Simulation summary

Within HSE06, LaCoNiAs2 (space group I-4m2) is found to have a magnetic moment per atom of 0.43 μ_B/atom.
Within PBEsol, rhombohedral CdHg<sub>6</sub>S<sub>7</sub> (space group R3m, no. 160) is found to have a bulk modulus K of 60 GPa.
Within LDA, tetragonal Sr<sub>2</sub>SeF<sub>2</sub> (space group I4/mmm, no. 139) (remark: doubtful) is found to have a harmonic average of the effective mass of holes over crystal directions of 0.816 m₀.
monoclinic ordered Y<sub>2</sub>Se<sub>0.5</sub>S<sub>1.5</sub>Te (space group C2, no. 5) was studied in PBEsol, where its polycrystalline longitudinal elastic wave velocity v<sub>l</sub> equals 4.210 km s⁻¹, its transverse wave speed c<sub>T</sub> in a polycrystalline solid equals 2.289 km s⁻¹ and its Debye temperature Θ<sub>D</sub> from the average sound velocity equals 245.8 K.
Within PET-OMat-S (machine-learned potential), MnAu5 (space group Cmmm) is found to have an average volume per atom of 17.5 Å3/atom.
Measurements on V3Si (Pm-3n) find a formation enthalpy of -36 kcal/mol (298 K). tetragonal trivanadium silicide (space group P4/mmm, no. 123) was studied in BEEF-vdW, where its ΔH<sub>f</sub> equals -0.32 eV/atom.
rhombohedral HfW<sub>2</sub>N<sub>3</sub> (space group R32, no. 155) was studied in OFR2, where its ΔH<sub>f</sub> equals -0.92 eV/atom.
Within r2SCAN, tetragonal PtNi<sub>3</sub>Si<sub>2</sub> (space group P4mm, no. 99) is found to have a phonon-induced electrical resistivity parallel to the basal plane at 300 K of 14.52 μΩ-cm, a c-axis electron-phonon resistivity at 300 K of 20.09 μΩ-cm, an electron-phonon coupling constant λ of 0.161 and an electron mean free path λ (300 K) of 17.11 nm.
Within revTPSS, trigonal Sc<sub>2</sub>Te (space group P-3m1, no. 164) is found to have a ΔH<sub>f</sub> of -0.65 eV/atom.
Within vdW-DF-cx, FeTaF6 (space group Fm-3m) is found to have a theoretical bandgap energy of 0.00 eV.
tetragonal BaCa<sub>4</sub>Cd (space group P4/mmm, no. 123) was studied in HSE06, where its min. optical phonon freq. at Γ (imag. as negative) equals 40.18 cm-1.
Within PBEsol, tetragonal MoTi<sub>3</sub>C<sub>4</sub> (space group I4/mmm, no. 139) is found to have a ΔH<sub>f</sub> of -0.76 eV/atom.
monoclinic Rb<sub>3</sub>Cr<sub>3</sub>SeS<sub>5</sub> (space group Cm, no. 8) was studied in HSE06, where its ΔH<sub>f</sub> equals -1.14 eV/atom.
Within M06-2X, hexagonal lithium iodate (space group P6<sub>3</sub>, no. 173) (+0.8% equibiaxial strain in (0001)) is found to have a theoretical minimum direct energy gap of 8.501 eV.
cubic KMgRhH<sub>6</sub> (space group F-43m, no. 216) was studied in PBEsol (remark: doubtful: the cell is unstable against strain in DFT), where its C<sub>11</sub> equals 83.89 GPa, its C<sub>12</sub> equals 23.71 GPa and its C<sub>44</sub> equals -70.09 GPa.
Within HSE06, monoclinic MoF<sub>2</sub>Cl<sub>2</sub> (space group P2/c, no. 13) (P = 4.5 GPa) (remark: doubtful: differences from other cells or methods may come from unequal k-meshes, smearings or other settings) is found to have a largest atomic spin magnetic moment of 1.193 Bohr magnetons.
Within r2SCAN, tetragonal Zr<sub>2</sub>N (space group P4<sub>2</sub>/mnm, no. 136) (lattice parameters set to Ti<sub>2</sub>N values) is found to have a mean NN distance of 2.040 angstrom and an average Zr-site bond length (3 nearest neighbors) of 2.076 angstrom.
Within HSE06, Y2La2ON3 (space group Pm) is found to have a theoretical bandgap energy of 0.00 eV.
orthorhombic LaTaN<sub>2</sub>O (space group Fmm2, no. 42) was studied in LDA, where its harmonic average of the effective mass of holes over crystal directions equals 3.268 m₀.
Rb2Na4Ag2SO3 (space group Pm) was studied in PBEsol, where its bulk modulus K equals 29 GPa.
Within MACE-MPA-0 (machine-learned potential), monoclinic Ru<sub>5</sub>PtAl<sub>6</sub> (space group C2/m, no. 12) is found to have a bulk modulus K of 215 GPa.
LuNiF6 (space group R-3) was studied in PBEsol+U, where its theoretical bandgap energy equals 1.93 eV.
L12 Pd<sub>3</sub>Au (space group Pm-3m, no. 221) was studied in MACE-MPA-0 (machine-learned potential), where its average volume per atom equals 16.1 Å3/atom.
tetragonal Nb<sub>2</sub>PtCu (space group I4/mmm, no. 139) was studied in PBEsol (remark: without LO-TO splitting), where its ω<sub>max</sub>(Γ) equals 254 cm-1.